Simulation summary

We ran HSE06 on r²SCAN geometries on a Zn atom (bonded to 4 O; 2.22 Å from the defect) at interstitial H (charge -1; as a hydroxyl; nearest metals Zn at 2.2 Å, Zn at 2.3 Å, Ga at 2.4 Å, In at 2.7 Å and In at 3.0 Å) in amorphous InGaZnO4 (remark: such values missed their lab check; a learned potential made the glass; it may ionize in a larger cell; metals trap two of the electrons, and in HSE06 such forms are almost never as stable as charge +1; includes a lasting rearrangement of the glass) and found that its C_Q (e²qQ/h) of ⁶⁷Zn is 19.0 MHz.